BaNiSi (space group P4/nmm); HSE; computed band gap 0.00 eV